* Cu2GaAlO4 [P-3m1], +1% strain along the [11-20] axis, no transverse cell relaxation: DFT (PBEsol) average nearest-neighbor distance ⟨dNN⟩ 1.877 Å, minimum first-shell coordination distance d_min of O 1.850 Å, longest O–neighbour distance in the first coordination sphere 1.983 Å
* PdNi2 [Immm], +1.5% strain along the [001] axis, no transverse cell relaxation: DFT (PBE) average nearest-neighbor distance ⟨dNN⟩ 2.560 Å, minimum first-shell coordination distance d_min of Pd 2.618 Å, longest Pd–neighbour distance in the first coordination sphere 2.652 Å
* Mg2PBr [R3m], constrained to the Mg2AsBr lattice: PBE+D3(BJ) average nearest-neighbor distance ⟨dNN⟩ 2.517 Å, mean distance between the phosphorus site and the 4 closest atoms 2.491 Å
* GeSi5 [Imm2], +2.4% shear strain between [100] and [001]: DFT (r2SCAN) average nearest-neighbor distance ⟨dNN⟩ 2.353 Å, minimum first-shell coordination distance d_min of Ge 2.379 Å, longest Ge–neighbour distance in the first coordination sphere 2.404 Å
* InGaAlSb3 [Imm2], (100)-plane biaxial strain: +2%, cell clamped out of plane: DFT (PBEsol) average nearest-neighbor distance ⟨dNN⟩ 2.724 Å, minimum first-shell coordination distance d_min of Al 2.707 Å, longest Al–neighbour distance in the first coordination sphere 2.715 Å
* Y3Ni6Si2 [Im-3m], +2.4% uniaxial strain along [111], other dimensions held: DFT (PBE) average nearest-neighbor distance ⟨dNN⟩ 2.528 Å, minimum first-shell coordination distance d_min of Si 2.405 Å, longest Si–neighbour distance in the first coordination sphere 2.446 Å
* Nb2TaMoP4 [P-6m2], constrained to the W2TaMoP4 lattice: DFT (PBE) average nearest-neighbor distance ⟨dNN⟩ 2.476 Å, mean distance between the niobium site and the 6 closest atoms 2.497 Å
* PdNiGeSi [Pm], (001)-plane biaxial strain: +4.5%, cell clamped out of plane: DFT (PBE) average nearest-neighbor distance ⟨dNN⟩ 2.433 Å, minimum first-shell coordination distance d_min of Ge 2.501 Å, longest Ge–neighbour distance in the first coordination sphere 3.006 Å
* tin(IV) selenide (SnSe2), two-dimensional (2D) nanosheet: DFT (r2SCAN) average nearest-neighbor distance ⟨dNN⟩ 2.716 Å, thickness t measured between outermost atomic centres 3.146 Å, lattice parameter a 3.834 Å, mean distance between the selenium site and the 3 closest atoms 2.716 Å
* TiPtS2Se2 [P3m1], constrained to the SnPtS2Se2 lattice: rev-vdW-DF2 average nearest-neighbor distance ⟨dNN⟩ 2.503 Å, mean distance between the titanium site and the 6 closest atoms 2.557 Å
* CoNiSi [P3m1], on the lattice of PtNiSi: DFT (PBE) average nearest-neighbor distance ⟨dNN⟩ 2.371 Å, mean distance between the cobalt site and the 10 closest atoms 2.604 Å
* TaVCN [R3m], on the lattice of TaNbCN: DFT (PBEsol) average nearest-neighbor distance ⟨dNN⟩ 2.149 Å, mean distance between the vanadium site and the 6 closest atoms 2.211 Å
* InAlPSb [Pmm2], +2.4% strain along the [001] axis, no transverse cell relaxation: DFT (PBEsol) average nearest-neighbor distance ⟨dNN⟩ 2.542 Å, minimum first-shell coordination distance d_min of Al 2.456 Å, longest Al–neighbour distance in the first coordination sphere 2.656 Å
* TeCrO6 [Amm2], constrained to the WCrO6 lattice: r²SCAN+rVV10 average nearest-neighbor distance ⟨dNN⟩ 1.765 Å, mean distance between the tellurium site and the 6 closest atoms 1.928 Å
* WTiP2Cl2 [P-6m2], constrained to the WCrP2Cl2 lattice: rev-vdW-DF2 average nearest-neighbor distance ⟨dNN⟩ 2.518 Å, mean distance between the titanium site and the 6 closest atoms 2.519 Å
* zinc tin nitride (ZnSnN2) [R-3m], constrained to the ZnGeN2 lattice: DFT (PBEsol) average nearest-neighbor distance ⟨dNN⟩ 2.117 Å, mean distance between the tin site and the 6 closest atoms 2.116 Å
* ordered Sc0.5In0.5N [P4/mmm], -3% strain along the [110] axis, no transverse cell relaxation: DFT (PBEsol) average nearest-neighbor distance ⟨dNN⟩ 2.208 Å, minimum first-shell coordination distance d_min of In 2.208 Å, longest In–neighbour distance in the first coordination sphere 2.302 Å
* Cu2CoSnSe4 [I-42m], +2.4% biaxial strain in the (110) plane, other dimensions held: DFT (PBEsol) average nearest-neighbor distance ⟨dNN⟩ 2.410 Å, minimum first-shell coordination distance d_min of Sn 2.657 Å, longest Sn–neighbour distance in the first coordination sphere 2.675 Å
* ordered Mg0.75Zn0.25O [Pm-3m], shear strain of +1.2% between the [001] and [110] directions: DFT (PBE) average nearest-neighbor distance ⟨dNN⟩ 2.136 Å, minimum first-shell coordination distance d_min of Mg 2.136 Å, longest Mg–neighbour distance in the first coordination sphere 2.136 Å
* MnNi2 [I4/mmm], constrained to the VNi2 lattice: DFT (PBE) average nearest-neighbor distance ⟨dNN⟩ 2.479 Å, mean distance between the manganese site and the 10 closest atoms 2.499 Å
* VNiSi [F-43m], shear strain of +3.38% between the [001] and [110] directions: DFT (PBEsol) average nearest-neighbor distance ⟨dNN⟩ 2.325 Å, minimum first-shell coordination distance d_min of Si 2.324 Å, longest Si–neighbour distance in the first coordination sphere 2.371 Å
* CuMnO2 [P-1], constrained to the NaMnO2 lattice: DFT (PBEsol) (remark: doubtful: the cells may differ in a second way, such as a distortion that only some of them made, so their differences needn't come from the stated change) average nearest-neighbor distance ⟨dNN⟩ 1.972 Å, mean distance between the copper site and the 6 closest atoms 2.361 Å
* hafnium orthosilicate (HfSiO4) [P-3m1], constrained to the GeSiO4 lattice: DFT (PBE) average nearest-neighbor distance ⟨dNN⟩ 1.660 Å
* BaLaGaO4 [I4mm], uniaxial [001] strain of +3%: DFT (PBE) (remark: doubtful) average nearest-neighbor distance ⟨dNN⟩ 2.153 Å, longest O–neighbour distance in the first coordination sphere 2.679 Å
* In6TeSSe4, two-dimensional (2D) nanosheet, εyy = +3.2%, other strain components zero, y in-plane and ⊥ shortest lattice vector: DFT (r2SCAN) average nearest-neighbor distance ⟨dNN⟩ 2.654 Å, thickness t measured between outermost atomic centres 5.533 Å, minimum first-shell coordination distance d_min of S 2.555 Å, longest S–neighbour distance in the first coordination sphere 2.565 Å
* Ba2YCu3O8 [P4/mmm], (100)-plane biaxial strain: +1.5%, cell clamped out of plane: DFT (r2SCAN) average nearest-neighbor distance ⟨dNN⟩ 2.121 Å, minimum first-shell coordination distance d_min of Cu 1.943 Å, longest Cu–neighbour distance in the first coordination sphere 2.026 Å
* Ba2InPO6 [P4/mmm], constrained to the Ba2InVO6 lattice: DFT (PBE) average nearest-neighbor distance ⟨dNN⟩ 2.077 Å, mean distance between the phosphorus site and the 2 closest atoms 1.580 Å
* calcium carbonate (CaCO3) [Pnma], +2% strain along the [001] axis, no transverse cell relaxation: DFT (PBE) average nearest-neighbor distance ⟨dNN⟩ 1.519 Å, minimum first-shell coordination distance d_min of Ca 2.401 Å, longest Ca–neighbour distance in the first coordination sphere 2.417 Å
* AgAu2Sn [R3m], constrained to the AgCu2Sn lattice: DFT (PBEsol) average nearest-neighbor distance ⟨dNN⟩ 2.693 Å, avg. 1NN shell distance (Au site) 2.872 Å
* BiSbSe3, two-dimensional (2D) nanosheet: DFT (PBEsol) average nearest-neighbor distance ⟨dNN⟩ 2.844 Å, thickness t measured between outermost atomic centres 6.917 Å, lattice parameter a 4.049 Å, avg. 1NN shell distance (Se site) 2.911 Å
* palladium ditelluride (PdTe2) [P-3m1], +2% strain along the [1-100] axis, no transverse cell relaxation: DFT (PBEsol) average nearest-neighbor distance ⟨dNN⟩ 2.705 Å, minimum first-shell coordination distance d_min of Pd 2.705 Å, longest Pd–neighbour distance in the first coordination sphere 2.711 Å
* FeSeS [Pmn21], +2.4% biaxial strain in the (100) plane, other dimensions held: DFT (PBEsol) average nearest-neighbor distance ⟨dNN⟩ 2.293 Å, minimum first-shell coordination distance d_min of S 2.265 Å, longest S–neighbour distance in the first coordination sphere 2.481 Å